Computed values

RPBE//rev-vdW-DF2 gives the reaction cyclo[CH2CH2CH2CHCH]* → cyclo[CH2CH2CHCHCH]* + H* on Ru(10-11) (remark: not checked against measurements) a reaction energy (each species adsorbed separately) of -0.15 eV. rev-vdW-DF2 gives the step in which adsorbed Mo(CH$_{3}$)Cl$_{4}$ and adsorbed H react to give adsorbed MoCl$_{4}$ and adsorbed CH$_{4}$ on Mo(321) (remark: this method puts whole depositions too far uphill) a reaction energy (each species adsorbed separately) of -0.23 eV.